## 4H-silicon carbide (P6₃mc, hexagonal), defect pair of a Cl atom occupying a C lattice site and a Ti atom occupying a Si lattice site, 4H polytype, charge +1, spin 1, on the quasi-cubic site of C and the quasi-cubic site of Si, about Cs symmetry, nucleus: Si with 4 C at 1.87 to 1.90 Å, 4.8 Å from the atom with the most spin, mean of 2 alike
PBEsol on HSE06 geometries results
remark: the ground state is unsure
spin density integrated over the atom's Voronoi cell: 0.021 electrons

## monoclinic hafnia, defect pair of a Sc atom occupying a Hf lattice site and a Si atom occupying a Hf lattice site, charge 0, spin 1/2, about C1 symmetry, nucleus: Sc with 6 O at 2.05 to 2.27 Å, part of the defect, 3.04 Å from the atom with the most spin
DD-PBE0 on HSE06 geometries results
remark: a lower, rearranged state exists
spin density integrated over the atom's Voronoi cell: 0.002 electrons

## HfZrO4 (Pc), C on O's site next to F on O's site, polar orthorhombic phase, Hf and Zr in alternate (001) planes, charge 0, spin 1/2, on the O site with 1 Hf and 2 Zr at a mean 2.11 Å and the O site with 2 Hf and 2 Zr at a mean 2.19 Å, about C1 symmetry, nucleus: Hf with 6 O at 2.07 to 2.31 Å and 1 C at 2.26 Å, 2.26 Å from the atom with the most spin
HSE06 hybrid DFT results
remark: this charge is never the stable one
spin density integrated over the atom's Voronoi cell: 0.048 electrons
integrated s spin density inside the atomic PAW sphere: 0.002 electrons
site-projected net spin of p character (PAW sphere): 0.007 electrons
d-orbital spin population in the atom's PAW sphere: 0.032 electrons

## Si (silicon), defect pair of a substitutional In dopant and a Ni interstitial, charge 0, spin 1/2, about Cs symmetry, nucleus: In with 4 Si at 2.48 to 2.68 Å and 1 Ni at 2.53 Å, part of the defect, 2.53 Å from the atom with the most spin
DD-PBE0 on HSE06 geometries results
spin density integrated over the atom's Voronoi cell: 0.101 electrons

## GaN (gallium(III) nitride), defect pair of a Mn atom occupying a Ga lattice site and a vacancy on the Ga sublattice, charge 0, spin 5/2, about Cs symmetry, nucleus: Mn with 4 N at 1.72 to 1.98 Å, part of the defect and with the most spin
r2SCAN on HSE06 geometries results
remark: may be spin-contaminated
spin density integrated over the atom's Voronoi cell: 2.963 electrons

## hafnon (hafnium orthosilicate), defect pair of a F atom occupying an O lattice site and an Y atom occupying a Hf lattice site, charge +1, spin 1/2, about Cs symmetry, nucleus: Hf with 8 O at 2.04 to 2.27 Å, 2.27 Å from the atom with the most spin
HSE06 hybrid DFT results
spin density integrated over the atom's Voronoi cell: -0.009 electrons
site-projected net spin of p character (PAW sphere): -0.001 electrons
d-orbital spin population in the atom's PAW sphere: -0.008 electrons

## monoclinic ZrO2 (P21/c), C on O's site next to Ge on Zr's site, charge +1, spin 1/2, on the O site with 4 Zr at a mean 2.21 Å, about C1 symmetry, nucleus: C with 1 O at 1.41 Å, 1 Ge at 1.90 Å and 2 Zr at 2.33 to 2.72 Å, part of the defect and with the most spin
r2SCAN on HSE06 geometries results
remark: this charge is never the stable one
spin density integrated over the atom's Voronoi cell: 0.720 electrons

## zircon-type ZrSiO₄, defect pair of a F atom occupying an O lattice site and an Y atom occupying a Zr lattice site, charge +1, spin 1/2, about C1 symmetry, nucleus: Si with 4 O at 1.62 to 1.66 Å, 3.03 Å from the atom with the most spin
HSE06 hybrid DFT results
spin density integrated over the atom's Voronoi cell: -0.004 electrons
integrated s spin density inside the atomic PAW sphere: -0.001 electrons
site-projected net spin of p character (PAW sphere): -0.003 electrons

## GaP (gallium(III) phosphide), defect pair of an O atom occupying a P lattice site and a vacancy on the Ga sublattice, charge -1, spin 1/2, about C1 symmetry, nucleus: P with 4 Ga at 2.36 to 2.41 Å, 7.44 Å from the atom with the most spin
DD-PBE0 on HSE06 geometries results
spin density integrated over the atom's Voronoi cell: 0.034 electrons

## InP (indium(III) phosphide), antisite In on the P sublattice, charge +3, spin 1/2, about Cs symmetry, nucleus: In with 3 In at 2.87 to 3.06 Å and 2 P at 3.00 to 3.30 Å, part of the defect and with the most spin
PBEsol on HSE06 geometries results
remark: this charge is never the stable one
spin density integrated over the atom's Voronoi cell: 0.240 electrons

## β-silicon nitride, defect pair of a B atom occupying a Si lattice site and a Ti atom occupying a Si lattice site, charge 0, spin 1/2, about Cs symmetry, nucleus: Si with 4 N at 1.73 to 1.76 Å, 3.21 Å from the atom with the most spin, mean of 2 alike
DD-PBE0 on HSE06 geometries results
spin density integrated over the atom's Voronoi cell: 0.000 electrons

## Ge (germanium), substitutional Y dopant, at the measured lattice, charge 0, spin 1/2, about C3v symmetry, nucleus: Ge with 3 Ge at 2.51 to 2.52 Å and 1 Y at 3.58 Å, with the most spin
DD-PBE0 on HSE06 geometries results
remark: this charge is never the stable one; probably depends on the cell's size; sensitive to the k-mesh
spin density integrated over the atom's Voronoi cell: 0.139 electrons

## diamond (carbon), substitutional Ni dopant, charge -2, spin 1, about C3v symmetry, nucleus: C with 3 C at 1.48 to 1.50 Å and 1 Ni at 1.78 Å, 1.78 Å from the atom with the most spin, mean of 3 alike
r2SCAN on HSE06 geometries results
spin density integrated over the atom's Voronoi cell: 0.176 electrons

## quartz (silicon dioxide) (P3₂21, trigonal), defect pair of a S atom occupying an O lattice site and a vacancy on the O sublattice, charge +1, spin 1/2, about C1 symmetry, nucleus: Si with 2 O at 1.61 to 1.63 Å and 1 S at 2.10 Å, with the most spin
PBEsol on HSE06 geometries results
remark: this charge is never the stable one
spin density integrated over the atom's Voronoi cell: 0.635 electrons

## hexagonal lanthana (P3̄m1, trigonal), Sn atom occupying a La lattice site, charge 0, spin 1/2, about C3v symmetry, nucleus: Sn with 4 O at 2.09 to 2.10 Å, part of the defect and with the most spin
PBEsol on HSE06 geometries results
remark: this charge is never the stable one
spin density integrated over the atom's Voronoi cell: 0.390 electrons

## cubic yttria (Ia3̄, cubic), defect pair of an Al atom occupying an Y lattice site and a H interstitial, charge 0, spin 1/2, on the Y site with 6 O at a mean 2.28 Å, about C1 symmetry, nucleus: Y with 6 O at 2.20 to 2.46 Å, 3.97 Å from the atom with the most spin
DD-PBE0 on HSE06 geometries results
remark: this charge is never the stable one
spin density integrated over the atom's Voronoi cell: 0.010 electrons

## β-Ga2O3 (C2/m), Li on Ga's site next to interstitial H, charge 0, spin 1/2, on the Ga site with 4 O at a mean 1.84 Å, about C1 symmetry, nucleus: Ga with 4 O at 1.82 to 1.89 Å, 1.89 Å from the atom with the most spin
DD-PBE0 on HSE06 geometries results
spin density integrated over the atom's Voronoi cell: -0.006 electrons